Computed values

H-passivated Si(111), reaction SnH4(g) + H* → SnH3* + H2(g) (exchange with a surface group; the molecule's Sn atom gives one of its own H atoms to the leaving group, and takes the surface's) at a surface Si atom, periodic cell with a 1.15 nm² cross section
functional: r2SCAN+rVV10
length of the new Sn-Si bond in the product: 2.58 Å
length of the new Sn-H bond in the product: 1.71 Å